Computed values

The 12 Ga atoms in amorphous mixed oxide of indium, gallium and zinc in the atomic proportions 2:1:3 (pristine, quenched model 5) was studied in r²SCAN with semicore states (remark: such values missed their lab check; a learned potential made the glass), where its overall mean magnitude of the ⁷¹Ga NMR quadrupolar coupling C_Q equals 18.2 MHz, its magnitude of the ⁷¹Ga quadrupole coupling constant C_Q averaged over the 9 atoms with 4 O nearest neighbors equals 17.9 MHz and its magnitude of the ⁷¹Ga quadrupole coupling constant C_Q averaged over the 3 atoms with 5 O nearest neighbors equals 19.0 MHz.